{"compound": "CrNiIr6", "space_group": "P4/mmm", "method": "r2SCAN", "magnetic moment [μB per atom]": 0.10}
{"compound": "trigonal V6C2N", "space_group": "P-31m, trigonal", "method": "r2SCAN", "formation energy per atom [eV/atom]": -0.75}
{"compound": "rhombohedral Hf8CN4", "space_group": "R-3m, rhombohedral", "method": "r2SCAN", "DOS(EF) (with SOC) [per eV per atom]": 0.43, "cohesive energy Ec including the spin-orbit interaction [eV/atom]": 7.13}
{"compound": "tetragonal Ga2TeSe4", "space_group": "I4/m, tetragonal", "method": "r2SCAN+rVV10", "C16 [GPa]": -4.8}
{"compound": "Sr3CaNi2", "space_group": "C2/m", "method": "r2SCAN+rVV10", "shortest Ni–Ni bond length [angstrom]": 2.28, "Ca–Ni nearest-neighbor distance [angstrom]": 2.87, "Sr–Ni nearest-neighbor distance [angstrom]": 2.97}
{"compound": "tetragonal AlCuAg2Te4", "space_group": "I-4, tetragonal", "method": "r2SCAN+rVV10", "unscreened Drude ħω_p [eV]": 3.16, "position of the lowest plasmon resonance [eV]": 1.88, "width of the transparency window above the plasmon [eV]": 0.00, "solar absorptivity of the opaque material [%]": 57, "luminous transmittance of a 10 nm thick film [%]": 92, "bandwidth of hyperbolic dispersion [eV]": 0.00}
{"compound": "tetragonal AuAgY", "space_group": "P4/nmm, tetragonal", "method": "r2SCAN", "perceptual lightness L*": 76, "redness (a*)": 0.00, "b* (CIELAB color)": -2, "C* (CIELAB color)": 2}
{"compound": "monoclinic palladium bromide", "space_group": "C2/c, monoclinic", "method": "r2SCAN+rVV10 shifted to the HSE06 gap", "theoretical absorption threshold measured from the band-gap energy [eV]": 0.55, "direct-transition absorption onset at α = 10 × 10⁴ cm⁻¹ [eV]": 2.62, "589 nm absorption coefficient due to k-conserving transitions [per μm]": 0.00, "photovoltaic efficiency limit of a 0.5 μm film from direct optical transitions [%]": 10.8}
{"compound": "rhombohedral VHTeSe", "space_group": "R3m, rhombohedral", "method": "r2SCAN + spin-orbit coupling", "valence-band spin-splitting energy [meV]": 36, "conduction-band spin splitting [meV]": 29}
{"compound": "triclinic Tl2IF5", "space_group": "P-1, triclinic", "method": "HSE06", "theoretical smallest direct gap [eV]": 3.65, "theoretical electronic band gap Eg with SOC included [eV]": 3.26, "theoretical smallest direct gap including spin–orbit coupling (SOC) [eV]": 3.56}
{"compound": "orthorhombic chromium(II) iodide", "method": "r2SCAN+U+rVV10 shifted to the HSE06 gap", "theoretical absorption threshold measured from the band-gap energy [eV]": 0.13, "direct-transition absorption onset at α = 10 × 10⁴ cm⁻¹ [eV]": 2.67, "589 nm absorption coefficient due to k-conserving transitions [per μm]": 0.00, "photovoltaic efficiency limit of a 0.5 μm film from direct optical transitions [%]": 9.1}
{"compound": "tetragonal SnCu5Ge", "space_group": "P4/mmm, tetragonal", "method": "r2SCAN", "R(450 nm) [%]": 48, "R(550 nm) [%]": 42, "R(633 nm) [%]": 58, "R(650 nm) [%]": 64}